Ni(PF3)4(ads) on (Ni,Si)-terminated NiSi(111) with Cl preadsorbed at 5.2 nm⁻² (1.54 nm² cell) was studied in rev-vdW-DF2 (remark: the search may have missed a lower arrangement of the layer), where its Ni-P bond length of the adsorbed species equals 2.10 Å and its F-P bond length of the adsorbed species equals 1.58 Å.